{"formula": "FeGe2", "sg": "Fmmm", "xc": "PBEsol+DMFT", "largest long-lived d-shell local moment in the paramagnetic state [μ_B]": 0.808, "instantaneous d-shell moment (maximum over sites) [μ_B]": 1.829, "effective mass enhancement": 2.299}
{"formula": "AgZnBaGe2", "sg": "I-4m2", "xc": "DFT-PBEsol", "c33 [GPa]": 98.50, "c44 [GPa]": 46.00, "isotropically averaged Drude plasma energy [eV]": 4.537, "unscreened plasma energy in the basal plane [eV]": 4.619, "bare c-axis plasma frequency ωp,c [eV]": 4.370, "ρ × λ (directional average) [10⁻¹⁶ Ω m²]": 18.35}
{"formula": "CsRbLi2Mg2O4", "sg": "Cm", "xc": "DFT-r2SCAN", "E_form [eV per atom]": -2.08}
{"formula": "ScAl3N4", "sg": "Amm2", "case": "-1% biaxial strain in the (010) plane", "xc": "GW (G₀W₀@HSE06)", "calculated minimum direct band gap [eV]": 4.971}
{"formula": "RhIr2P3I5Cl", "sg": "Cm", "xc": "rVV10", "E_form [eV per atom]": -0.50}
{"formula": "Ag3SO4F", "sg": "P-43m", "case": "ε_[110] = -3%, uniaxial", "xc": "DFT-HSE06", "calculated energy gap [eV]": 2.58}
{"formula": "famatinite Cu3SbS4", "sg": "I-42m", "case": "+1.6% biaxial strain in the (100) plane", "xc": "DFT-r2SCAN", "density of electronic states g(E) within roughly 0.2 eV on either side of the Fermi level [states/eV per atom]": 0.158, "total energy per atom referenced to zero strain [meV per atom]": 2.506, "average of the two in-plane principal stresses (tension taken as positive) [GPa]": 1.282}
{"formula": "LuBiV2O8", "sg": "I-4", "xc": "DFT-HSE06", "E_form [eV per atom]": -2.50}
{"formula": "AlNi2Mo", "sg": "P4/mmm", "xc": "DFT-PBEsol", "density of electronic states g(E) within roughly 0.2 eV on either side of the Fermi level [states/eV per atom]": 0.768, "Fermi-surface average of vF [10⁵ m/s]": 3.865, "G_VRH [GPa]": 99.45, "VRH Young's modulus [GPa]": 258.5, "c11 [GPa]": 344.9, "c12 [GPa]": 126.6}
{"formula": "Zn4MgS3Te2", "sg": "Imm2", "case": "ε_[100] = +2%, uniaxial", "xc": "DFT-PBEsol", "remark": "without LO-TO splitting", "ω_max(Γ) [cm-1]": 345}
{"formula": "Sr2CuInO3S", "sg": "P4/nmm", "case": "+0.8% biaxial strain in the (001) plane", "xc": "DFT-HSE06", "lattice strain perpendicular to the (001) planes [%]": -0.771}
{"formula": "In4PAsSb2", "sg": "P-42m", "xc": "DFT-PBEsol", "remark": "without LO-TO splitting", "ω_max(Γ) [cm-1]": 278}
{"formula": "In3BN4", "sg": "P-43m", "xc": "DFT-PBEsol", "density of electronic states g(E) within roughly 0.4 eV on either side of the Fermi level [states/eV per atom]": 0.091, "G_VRH [GPa]": 79.80, "VRH Young's modulus [GPa]": 207.4, "frequency of the highest optical mode at Γ in the computed cell [cm-1]": 684.7, "E_mix (ref. BN and InN, both F-43m) [meV per atom]": 298.7, "Voigt-Reuss-Hill Poisson ratio ν_VRH": 0.300}
{"formula": "Sc2SbO2", "sg": "I4/mmm", "xc": "OFR2", "E_form [eV per atom]": -2.69}
{"formula": "Cs2InGaH4", "sg": "Amm2", "xc": "r2SCAN+D4", "remark": "doubtful", "orientationally averaged electronic relative permittivity εr,∞": 5.573, "static refractive index n(0) averaged over directions": 2.361}
{"formula": "CoFeMn2Y2Ge4", "sg": "C222", "xc": "r2SCAN+rVV10", "magnetic moment per atom [μ_B/atom]": 1.09}